B4NP2As (space group Amm2), at 12 GPa
functional: AM05
average volume per atom: 10.0 Å³ per atom